periodic anatase TiO2/GeO2 (100) heterostructure, 3 and 1 cation planes in turn, stress-free, space group Pmma / r²SCAN+rVV10 (remark: not checked against measurements) / fractional contribution of oxygen to the valence band edge 0.97 / Ti contribution to the conduction band minimum 0.98
a (101) superlattice of rutile TiO2 and HfO2, 3 and 1 cation planes in turn, stress-free, space group P21/c / r²SCAN+rVV10 (remark: not checked against measurements; the rutile cell can't hold a distortion that may lower it) / fractional contribution of oxygen to the valence band edge 0.97 / Ti contribution to the conduction band minimum 0.95
rutile-structured TiO2 with Ti-site co-substitution of 1 In and 1 Sb per 16-f.u. supercell, lowest-energy configuration found, zero stress, space group P1 / r²SCAN+rVV10 (remark: not checked against measurements; the rutile cell can't hold a distortion that may lower it) / fractional contribution of oxygen to the valence band edge 0.98 / Ti contribution to the conduction band minimum 0.92 / O contribution to the conduction band minimum 0.05
anatase TiO2 with 1 In for Ti and 1 P for Ti in 16 formula units, lowest arrangement found, stress-free, space group Pm / r²SCAN+rVV10 (remark: not checked against measurements) / fractional contribution of oxygen to the valence band edge 0.96 / Ti contribution to the conduction band minimum 0.97
Mg-substituted rocksalt SrO (1 Mg_Sr per 16-f.u. cell), R3m structure at its equilibrium lattice parameters / r²SCAN+rVV10 (remark: not checked against measurements) / fractional contribution of oxygen to the valence band edge 0.94 / fractional contribution of strontium to the valence band edge 0.06 / Sr contribution to the conduction band minimum 0.97
perovskite LaLuO3, (110) film at -2% biaxial strain, space group Pnma / r²SCAN+rVV10 (remark: not checked against measurements; 4f levels left out) / fractional contribution of oxygen to the valence band edge 0.93 / fractional contribution of lutetium to the valence band edge 0.05 / La contribution to the conduction band minimum 0.68 / Lu contribution to the conduction band minimum 0.29
rutile-structured TiO2 with 1 indium substituted for titanium and 1 interstitially incorporated lithium per 16 formula units, lowest-energy configuration found, zero stress, space group P1 / r²SCAN+rVV10 (remark: not checked against measurements; the rutile cell can't hold a distortion that may lower it) / fractional contribution of oxygen to the valence band edge 0.98 / Ti contribution to the conduction band minimum 0.94 / O contribution to the conduction band minimum 0.06
Ruddlesden-Popper Sr5Ti4O13 with 1 La for Sr and 1 Al for Ti in 2 formula units, lowest arrangement found, stress-free, space group C2 / r²SCAN+rVV10 (remark: not checked against measurements) / fractional contribution of oxygen to the valence band edge 0.97 / Ti contribution to the conduction band minimum 0.95
(111)-stacked superlattice of perovskite-structured SrZrO3 and BaZrO3, P21 phase, 3/1 stacking of cation planes, no applied stress / r²SCAN+rVV10 (remark: not checked against measurements) / fractional contribution of oxygen to the valence band edge 0.96 / Zr contribution to the conduction band minimum 0.86 / O contribution to the conduction band minimum 0.07 / Sr contribution to the conduction band minimum 0.06